Task: estimate the r2SCAN+rVV10 on r2SCAN geometries result for one impact of a neutral 25 eV Ne atom on bare Si(100), with buckled dimers (p(2×2)) (incident along the normal, aimed at a point 0.1 Å from the highest Si atom, on a line that passes 0.10 Å from Si at the top and 1.82 Å from Si 1.4 Å below the top, slab at 0 K) (remark: not checked against measurements; the slab is thin for this impact; not converged with the k-mesh; one trajectory, not a mean).
Answer: lasting change in total energy on going from the undisturbed target and free incident particle to the relaxed target plus any departed particles at rest 5.62 eV

Q: What does ωB97X-D3(BJ) give for the gas-phase proton-transfer reaction WH(O)2Cl + H2 → WH2(O)2 + HCl?
A: The entropy of reaction at 298 K and 1 bar is 17.0 J/(mol K) and the vibrational zero-point term in Δ$_{r}$H is 6.1 kJ mol⁻¹.

Q: What does r2SCAN on HSE06 geometries give for F on O's site next to a vacancy of O in ZrSiO4 [I41/amd] (charge 0, spin 1/2, about Cs symmetry, nucleus: Zr with 7 O at 2.10 to 2.29 Å, 3.01 Å from the atom with the most spin) (remark: not checked against measurements; this charge is never the stable one)?
A: The ⁹¹Zr nuclear quadrupole coupling constant (NQCC) is -30.2 MHz.

Q: What does r2SCAN give for an O atom (bonded to 1 In, 1 Ga and 2 Zn at 1.93 to 2.27 Å) in a-InGaZnO (In:Ga:Zn = 5:1:3) (melt-quench model no. 5, without defects) (remark: such values missed their lab check; a learned potential made the glass)?
A: The ¹⁷O QCC (C_Q) is 2.18 MHz and the η$_{Q}$ is 0.57.